DFT results

At the harmonic transition-state theory on RPBE//rev-vdW-DF2 level, the CH3CCH2* → CH2CCH2* + H* step on the Ni-terminated δ-Ni2Si(100) slab (axes b < a < c) shows a log10 of the forward rate constant in s⁻¹ (200 °C) of 3.6, a log10 of the forward rate constant in s⁻¹ (300 °C) of 5.2, a log10 of the forward rate constant in s⁻¹ (400 °C) of 6.4 and a log10 of the backward rate constant in s⁻¹ (300 °C, per site at unit coverages) of 7.6.

According to r²SCAN + Boltzmann transport, clean, flat fcc Al(100) surface (periodic surface cell of 128 Å²) (remark: this method missed its lab check) has a diffuseness 1 - p of electron scattering (share of drift momentum lost, 0 if specular) of 0.075, an added resistivity times thickness per surface of a thick film of 0.85 μΩ cm nm, a diffuseness 1 - p of electron scattering (share of drift momentum lost, 0 if specular) (before relaxation) of 0.071 and an added resistivity times thickness per surface of a thick film (if it were fully diffuse) of 11.31 μΩ cm nm.

According to transition-state theory on HSE06-D3(BJ)//r²SCAN+rVV10, dicarbonyl(cyclopentadienyl)(ethyl)ruthenium adsorbed on methylated amorphous SiO2 with 2.8 × 10¹⁴ Si-CH3/cm² and 1.4 × 10¹⁴ OH/cm² (SiOCH model) (1.45 nm² periodic slab model) (remark: not checked against measurements; one patch of a glass that a learned potential made; the slab may have a lower form) has a Arrhenius activation energy of molecular desorption (250 °C) of 0.73 eV, a log10 of the rate constant of molecular desorption in s⁻¹ (150 °C) of 9.6, a log10 of the rate constant of molecular desorption in s⁻¹ (250 °C) of 11.3 and a log10 of the rate constant of molecular desorption in s⁻¹ (350 °C) of 12.4.

According to optB88-vdW on rev-vdW-DF2 geometries, an ordered monolayer of the amine C18H39N (R-NH2 → RNH2*, R = octadecyl) on bare monoclinic ZrO2(-111) (2.25 molecules per nm², 1 per cell) (remark: not checked against measurements) has a reaction energy per molecule (from the uncoated surface and the gas, negative if favourable) of -3.45 eV.

At the a collision-limit estimate on PBE0-D3(BJ) level, the gas-phase reaction Pd(allyl)2 → Pd(allyl) + allyl (remark: not checked against measurements) shows a log10 of an upper bound on the high-pressure rate constant in s⁻¹ (200 °C) of -11.2, a log10 of an upper bound on the high-pressure rate constant in s⁻¹ (300 °C) of -5.6 and a log10 of an upper bound on the high-pressure rate constant in s⁻¹ (400 °C) of -1.8.

At the HSE06 ΔSCF on r²SCAN+rVV10 geometries level, a surface O atom (bonded to H and 2 Al, and to Hf of the adsorbate; donating 2 H bonds to O; level with the adsorbate-free surface's top heavy atom; one of 3 alike) beside intact adsorbed HfF4 on hydroxylated α-Al2O3(0001) termination with 15.3 μ-OH/nm² (surface coverage 0.73 nm⁻²) (remark: its lab check passed, but had no case like this) shows a core-level O 1s binding energy (from the vacuum level of the adsorbate-free surface, calibrated to one measured line) of 535.89 eV and a core-level O 1s binding-energy shift (relative to the substrate's own line) of 1.74 eV.

According to vdW-DF2, the O3/β-Mo2N(001) adsorption system, bare surface (coverage 0.69 × 10¹⁴ cm⁻², molecular state) (remark: the same calculation in r2SCAN+rVV10 missed its lab check; the surface is metastable, as it has a lower form; at best metastable, as a reacted form is lower in r2SCAN+rVV10) has an adsorption energy (negative if bound) of -4.91 eV.

At the HSE06 ΔSCF on r²SCAN geometries level, a hydroxyl's O at interstitial H (charge -1; with two electrons trapped on metals) in low-density amorphous structure of InGaZnO4 at 5.24 grams per cubic centimetre (remark: a learned potential made the glass; without the cell's charged background, about 0.2 eV higher per unit of positive charge; some sites may ionize in a larger cell; some sites aren't minima in HSE06; most sites include a lasting rearrangement of the glass; most sites are probably less stable than at charge +1) shows a core-level O 1s binding-energy shift (relative to its element's mean in the defect-free film, mean over 32 sites) of 0.99 eV, a core-level O 1s binding-energy shift (relative to its element's mean in the defect-free film, lowest of 32 sites) of 0.00 eV, a core-level O 1s binding-energy shift (relative to its element's mean in the defect-free film, highest of 32 sites) of 1.76 eV, a core-level O 1s binding-energy shift (relative to its element's mean in the defect-free film, mean over the 3 sites where it's bonded to 1 Ga and 1 Zn) of 1.20 eV, a core-level O 1s binding-energy shift (relative to its element's mean in the defect-free film, mean over the 6 sites where it's bonded to 2 In and 1 Zn) of 1.32 eV and a core-level O 1s binding-energy shift (relative to its element's mean in the defect-free film, mean over the 3 sites where it's bonded to 3 In) of 1.19 eV.

At the optB88-vdW//rev-vdW-DF2 level, ring opening of adsorbed cyclo[CH(O)CHCHCHCH] to CHCHCHCHCHO* on Ni(111) (remark: the same calculation in rev-vdW-DF2 missed its lab check) shows an activation barrier from the adsorbed reactant of 0.66 eV.

According to PBE0-D3(BJ), gaseous [LuH3]2 has a dipole moment of 0.00 D, a HOMO energy of -7.14 eV, a calculated HOMO-LUMO gap of 5.40 eV, a zero-point energy of 94.2 kJ/mol, a standard entropy at 298 K of 311 J/(mol K) and a harmonic wavenumber of the strongest infrared band of 1144 cm-1.

At the r²SCAN ΔSCF on r²SCAN+rVV10 geometries level, an N atom (in C8H24N4Ta; bonded to 2 C and Ta, and to Mo of the surface) of reacted Ta(NMe2)5 (split into C8H24N4Ta (on Mo and O) and C2H6N (on Mo)) on p(2×1)-O/Mo(110) (0.5 ML, threefold hollow) (surface coverage 0.89 nm⁻²) (remark: not checked against measurements; other products may be lower) shows a core-level N 1s binding-energy shift (relative to N bonded to 2 C and Ta in gaseous Ta(NMe2)5, the mean over its unlike such atoms, after adding the adsorbate-free surface's work function) of 0.90 eV, an initial-state part of the N 1s shift (relative to N bonded to 2 C and Ta in gaseous Ta(NMe2)5, the mean over its unlike such atoms, after adding the adsorbate-free surface's work function) of 3.04 eV and a final-state (screening) part of the N 1s shift (relative to N bonded to 2 C and Ta in gaseous Ta(NMe2)5, the mean over its unlike such atoms, after adding the adsorbate-free surface's work function) of -2.14 eV.

According to HSE06 on r²SCAN geometries, cubic Ge [Fd-3m] ((110)[001] shear loading, all other σ_ij = 0) (remark: on a coarse k-mesh that may miss the band edges) has a band gap (at r2SCAN's highest stress) of 0.00 eV.